LAK on r²SCAN geometries gives a Ga atom (bonded to 4 O at 1.82 to 1.91 Å) (the lower in coupling of 2 such) in amorphous oxide of Ga and Zn in the atomic ratio 1:1 (undefected host, quenched structure no. 3) (remark: such values missed their lab check; a learned potential made the glass) a ⁷¹Ga QCC (C_Q) of 16.2 MHz.
r2SCAN predicts that the magnesium-arsenic pair (Mg_Si–As_Si) in 4H-SiC (4H polytype, charge -1, C1 symmetry, local vibrational mode: the 5th highest of 5, mostly of atoms other than the defect's Mg, in a phonon gap) (remark: its lab check passed, but had no case like this; the structure may be metastable in r2SCAN) has a harmonic isotopic frequency shift on replacing ²⁴Mg with ²⁶Mg at the defect's Mg site of -2.2 cm⁻¹ and a change in harmonic vibrational frequency when carbon-13 replaces one carbon-12 atom 2.09 Å from the defect's magnesium of -18.4 cm⁻¹.
CCSD(T)//PBE0-D3(BJ) predicts that the gas-phase reaction RuI3 + NH3 → RuI2(NH2) + HI (remark: not checked against measurements; the saddle lies below the separated products; the program warned about an electronic state; the products need a change of spin; the barrier from the reactants' complex may be much higher) has an enthalpy of activation at 298 K (one step, relative to separated reactants) of 79.9 kJ/mol.
PBEsol on r²SCAN geometries gives the recoil ejection of GeCl from the surface of initially bare Ge(100), with buckled dimers (p(2×2)), then modified (added HCl: 3.1 per nm²) (kick along the outward normal to the group GeCl as a whole, which has 3 Ge-Ge bonds to the surface and whose Ge lies 2.03 Å below the highest atom, 1.28 nm² cell at 0 K) (remark: the same calculation in r2SCAN missed its lab check on differences between elements' cohesive energies) an unrelaxed binding energy of GeCl (cost of removal as a neutral unit, all atoms fixed) of 5.05 eV.
HSE06 gives the yttrium-titanium pair (Y_Hf–Ti_Hf) in monoclinic HfO2 (most stable geometry for each charge state) (remark: the pair may not be bound; the supercell may bias an open shell's anisotropy; not checked against measurements) a lowest principal value of the defect elastic dipole, q = -2, Fermi energy at the valence-band maximum (expansion positive) of 4.1 eV, an intermediate principal value of the elastic dipole tensor (positive = expansive) for charge state -2, Fermi level at the VBM of 4.6 eV and a highest principal component of the elastic dipole tensor, P_max (charge state -2, Fermi level at the valence band maximum, positive for expansion of the host) of 14.5 eV.
r²SCAN+rVV10 predicts that a surface N atom (bonded to 3 Al, and to Si of the adsorbate; 0.2 Å above the adsorbate-free surface's top heavy atom) beside reacted SiHCl3 (split into Cl2HSi (on Al and N) and Cl (on Al)) on bare, unpassivated (10-10) AlN (adsorption density 1.08 nm⁻²) (remark: other products may be lower) has a minimum bond distance r_min(N–Al) of 1.96 angstrom, a maximum N–Al bond length of 1.98 angstrom and a N–Si bond length to the adsorbate of 1.72 angstrom.
HSE06 on r²SCAN geometries predicts that an In atom (bonded to 6 O; 3.37 Å from the defect) at an O vacancy (charge +2; the missing O was bonded to 3 In and 1 Zn; nearest metals In at 2.0 Å, Zn at 2.4 Å, In at 2.5 Å, In at 2.6 Å and Zn at 3.2 Å) in amorphous oxide of In and Zn in the atomic ratio 2:1 (remark: such values missed their lab check, which had only other elements; a learned potential made the glass) has a ¹¹⁵In quadrupole coupling C_Q (eQV_zz/h) of -143 MHz.
LAK on r²SCAN geometries predicts that a Ga atom (bonded to 4 O at 1.80 to 1.90 Å) in a-In–Ga–Zn–O with cation ratio In:Ga:Zn = 10:1:1 (undefected host, quenched structure no. 6) (remark: such values missed their lab check; a learned potential made the glass; the sign means little, as η is near 1) has a ⁷¹Ga QCC (C_Q) of 11.8 MHz.